DFT results

Formula; Symmetry; Case; Theory; Lowest optical phonon at the zone centre (negative if imaginary) [cm⁻¹]
SiCl3; R-3, No. 148; under an applied pressure of 4 GPa; LDA; 63.48
pyrite-type RuO2; -; -; HSE06; 212.5
Sn2Si7C; R3m; -1.5% biaxial strain in the (0001) plane; MACE-MPA-0 (machine-learned potential); 45.05
tetragonal WO3; P4/ncc; -3% uniaxial strain along [110]; HSE06; -136.2
PtSSe; C2/m, No. 12; -1.2% equibiaxial strain in (100); rVV10; 94.49
GaSb3Se3Te3; Pm, No. 6; lattice parameters set to InSb3Se3Te3 values; r²SCAN+rVV10; 36.66
L10 NiFe; -; ε_biax = +1.5% in the (110) plane, all other strains zero; GGA-PBEsol; 198.3
W3MoN4; P-6m2; -; GGA-PBEsol; 68.97
ZnBiCl; Cmcm, No. 63; -; HSE06+D3(BJ); 20.63
Ti6Al3CN2; C2/m, No. 12; lattice parameters set to Hf6Al3CN2 values; PET-OMAD-S (machine-learned potential); 127.4
VZnGa2; P4/mmm, No. 123; -; HSE06; 140.3
Ga4Te3Se3; P1, No. 1; under an applied pressure of 2 GPa; GGA-PBEsol; 42.37